Simulation summary

formula & space group & method & remark & DOS within ~0.2 eV of EF [states/eV per atom] \\
\hline
Nb2AsP & Imm2 & revPBE & doubtful & 0.185 \\